{"formula": "ordered Si₀.₅Ge₀.₅O₂", "sg": "Cmmm, orthorhombic", "case": "-0.75% biaxial strain in the (001) plane", "xc": "PBEsol", "unit-cell edge length a [Å]": 6.017, "unit cell dimension b [Å]": 6.083, "c [Å]": 2.797, "density [g/cc]": 5.343, "mean nearest-neighbour distance [Å]": 1.802, "d_min(O–first shell) [Å]": 1.783}
{"formula": "BaSr₂Ti₃O₉", "sg": "P4/mmm, tetragonal", "case": "-1.5% uniaxial strain along [110]", "xc": "PBEsol", "unit-cell edge length a [Å]": 3.900, "c [Å]": 11.81, "density [g/cc]": 5.551, "mean nearest-neighbour distance [Å]": 2.108, "d_min(Ba–first shell) [Å]": 2.732, "longest Ba bond length in the first coordination shell [Å]": 2.820}
{"formula": "Ti₂TaW₃", "sg": "P3m1, trigonal", "xc": "r2SCAN", "unit-cell edge length a [Å]": 4.509, "c [Å]": 5.588, "density [g/cc]": 13.98, "mean nearest-neighbour distance [Å]": 2.741, "d_min(Ta–first shell) [Å]": 2.732, "longest Ta bond length in the first coordination shell [Å]": 3.273}
{"formula": "In₄C₂Sn", "sg": "R3m, rhombohedral", "xc": "rev-vdW-DF2", "unit-cell edge length a [Å]": 3.590, "c [Å]": 40.96, "density [g/cc]": 6.562, "mean nearest-neighbour distance [Å]": 2.503, "d_min(Sn–first shell) [Å]": 2.925, "longest Sn bond length in the first coordination shell [Å]": 2.925}
{"formula": "MgZnO2", "sg": "Cm", "case": "Cm order with 56% unlike pairs", "xc": "PBEsol", "unit-cell edge length a [Å]": 11.71, "unit cell dimension b [Å]": 3.269, "c [Å]": 7.656, "density [g/cc]": 4.261, "mean nearest-neighbour distance [Å]": 1.969, "lattice parameter β (conventional cell) [degrees]": 104.0}
{"formula": "TaMoS₄", "sg": "P6̄m2, hexagonal", "case": "+2% biaxial strain in the (0001) plane", "xc": "PBE+D3(BJ)", "unit-cell edge length a [Å]": 3.291, "c [Å]": 11.94, "density [g/cc]": 6.006, "mean nearest-neighbour distance [Å]": 2.448, "d_min(Ta–first shell) [Å]": 2.464, "longest Ta bond length in the first coordination shell [Å]": 2.464}
{"formula": "V₂AlSn₂", "sg": "Cmce, orthorhombic", "xc": "PBE", "unit-cell edge length a [Å]": 5.629, "unit cell dimension b [Å]": 18.85, "c [Å]": 6.756}
{"formula": "SrCu2As2", "sg": "P-3m1", "case": "-1.2% biaxial strain in the (0001) plane", "xc": "r2SCAN", "unit-cell edge length a [Å]": 4.005, "c [Å]": 7.333, "density [g/cc]": 5.942, "mean nearest-neighbour distance [Å]": 2.537, "d_min(Cu–first shell) [Å]": 2.393, "longest Cu bond length in the first coordination shell [Å]": 2.438}